Computed values

## cleavage of the Ga(SH)2–SH bond in gas-phase Ga(SH)3
r2SCAN-D4//ωB97X-D3(BJ) results
remark: not checked against measurements
bond dissociation energy D_0: 3.36 eV

## gas-phase GeOI fragmenting into GeI and atomic oxygen
B2GP-PLYP-D3(BJ)//ωB97X-D3(BJ) results
remark: not checked against measurements
bond dissociation energy D_0: 4.06 eV

## gas-phase WOBr fragmenting into WBr and atomic oxygen
PBE0-D3(BJ)//ωB97X-D3(BJ) results
remark: not checked against measurements
bond dissociation energy D_0: 7.32 eV

## gas-phase dissociation CoCp(C2H4) → Co(C2H4) + Cp
B2GP-PLYP-D3(BJ)//ωB97X-D3(BJ) results
remark: not checked against measurements; spin-contaminated; a ground state's spin is unsure
bond dissociation energy D_0: 4.21 eV

## the gas-phase dissociation SbOCl2 → SbOCl + Cl
B2GP-PLYP-D3(BJ)//ωB97X-D3(BJ) results
remark: not checked against measurements
bond dissociation energy D_0: 1.49 eV

## gas-phase dissociation Al(vinyl)Cl2 → AlCl2 + C2H3
B2GP-PLYP-D3(BJ)//ωB97X-D3(BJ) results
remark: not checked against measurements
bond dissociation energy D_0: 3.92 eV

## the gas-phase dissociation GeH2FCl → GeHFCl + H
ωB97M-V//ωB97X-D3(BJ) results
remark: not checked against measurements
bond dissociation energy D_0: 3.43 eV

## the gas-phase dissociation GeMe(OH)3 → GeMe(OH)2 + OH
B2GP-PLYP-D3(BJ)//ωB97X-D3(BJ) results
remark: not checked against measurements
bond dissociation energy D_0: 4.56 eV

## the gas-phase dissociation CuCp(PF3) → CuCp + PF3
B2GP-PLYP-D3(BJ)//ωB97X-D3(BJ) results
remark: not checked against measurements
bond dissociation energy D_0: 2.09 eV

## gas-phase dissociation Si(NEtMe)(OMe)2 → Si(OMe)2 + NEtMe
B2GP-PLYP-D3(BJ)//ωB97X-D3(BJ) results
remark: not checked against measurements
bond dissociation energy D_0: 1.94 eV

## gas-phase dissociation Ru(EtCp)2 → Ru(EtCp) + EtCp
r2SCAN-D4//ωB97X-D3(BJ) results
remark: not checked against measurements
bond dissociation energy D_0: 5.81 eV

## cleavage of the CHF2–CH3 bond in gas-phase CH3CHF2, parent molecule: 1,1-difluoroethane
CCSD(T)//ωB97X-D3(BJ) results
remark: not checked against measurements
bond dissociation energy D_0: 4.11 eV

## gas-phase dissociation AlMe2(OEt) → AlMe(OEt) + CH3
r2SCAN-D4//ωB97X-D3(BJ) results
remark: not checked against measurements
bond dissociation energy D_0: 3.24 eV

## gas-phase dissociation Mo(Me-amd) → Mo + Me-amd, Me-amd: N,N'-dimethylacetamidinato
r2SCAN-D4//ωB97X-D3(BJ) results
remark: not checked against measurements
bond dissociation energy D_0: 2.48 eV

## cleavage of the SeH–NCO bond in gas-phase SeH(NCO)
B2GP-PLYP-D3(BJ)//ωB97X-D3(BJ) results
remark: not checked against measurements
bond dissociation energy D_0: 2.54 eV

## gas-phase ReH3 fragmenting into ReH2 and atomic hydrogen
B2GP-PLYP-D3(BJ)//ωB97X-D3(BJ) results
remark: not checked against measurements; a ground state's spin is unsure
bond dissociation energy D_0: 2.60 eV

## gas-phase dissociation ZnMe(NCO) → Zn(NCO) + CH3
r2SCAN-D4//ωB97X-D3(BJ) results
remark: not checked against measurements
bond dissociation energy D_0: 3.12 eV

## gas-phase dissociation MoO(Me-amd) → MoO + Me-amd, Me-amd: N,N'-dimethylacetamidinato
PBE0-D3(BJ)//ωB97X-D3(BJ) results
remark: not checked against measurements
bond dissociation energy D_0: 4.48 eV

## the gas-phase dissociation CuCp(PH3) → Cu(PH3) + Cp
PBE0-D3(BJ)//ωB97X-D3(BJ) results
remark: not checked against measurements
bond dissociation energy D_0: 3.48 eV

## gas-phase dissociation GaH(NMe3) → GaH + NMe3
B2GP-PLYP-D3(BJ)//ωB97X-D3(BJ) results
remark: not checked against measurements
bond dissociation energy D_0: 0.66 eV

## gas-phase WHCl4 fragmenting into WHCl3 and atomic chlorine
ωB97M-V//ωB97X-D3(BJ) results
remark: not checked against measurements
bond dissociation energy D_0: 2.81 eV

## the gas-phase dissociation (COF)2 → CFCFO + O, parent molecule: oxalyl fluoride
ωB97M-V//ωB97X-D3(BJ) results
remark: not checked against measurements; a ground state's spin is unsure
bond dissociation energy D_0: 7.68 eV

## gas-phase GaCl3(C2H4) fragmenting into GaCl2(C2H4) and atomic chlorine
PBE0-D3(BJ)//ωB97X-D3(BJ) results
remark: not checked against measurements
bond dissociation energy D_0: 3.97 eV

## gas-phase dissociation InCl(OMe) → In(OMe) + Cl
PBE0-D3(BJ)//ωB97X-D3(BJ) results
remark: not checked against measurements
bond dissociation energy D_0: 2.08 eV

## gas-phase BrO2 fragmenting into BrO and atomic oxygen
CCSD(T)//ωB97X-D3(BJ) results
remark: not checked against measurements
bond dissociation energy D_0: 2.09 eV

## gas-phase dissociation GaH2(NEt2) → GaH(NEt2) + H
ωB97M-V//ωB97X-D3(BJ) results
remark: not checked against measurements
bond dissociation energy D_0: 3.47 eV

## cleavage of the TiCl–NH3 bond in gas-phase TiCl(NH3)
B2GP-PLYP-D3(BJ)//ωB97X-D3(BJ) results
remark: not checked against measurements; a ground state's spin is unsure
bond dissociation energy D_0: 1.09 eV

## gas-phase dissociation GaCl2(OtBu) → GaCl2 + OtBu
ωB97M-V//ωB97X-D3(BJ) results
remark: not checked against measurements
bond dissociation energy D_0: 3.72 eV

## gas-phase dissociation HfCpH → HfH + Cp
PBE0-D3(BJ)//ωB97X-D3(BJ) results
remark: not checked against measurements; a ground state's spin is unsure; a structure keeps a stray imaginary mode
bond dissociation energy D_0: 4.62 eV

## gas-phase TaCl4(OAc) fragmenting into TaCl3(OAc) and atomic chlorine
B2GP-PLYP-D3(BJ)//ωB97X-D3(BJ) results
remark: not checked against measurements
bond dissociation energy D_0: 3.99 eV

## cleavage of the SnCl3–NSi2H6 bond in gas-phase SnCl3(NSi2H6)
B2GP-PLYP-D3(BJ)//ωB97X-D3(BJ) results
remark: not checked against measurements
bond dissociation energy D_0: 3.45 eV

## bond breaking in a free TeI molecule to give neutral Te and I atoms
r2SCAN-D4//ωB97X-D3(BJ) results
remark: not checked against measurements
bond dissociation energy D_0: 1.90 eV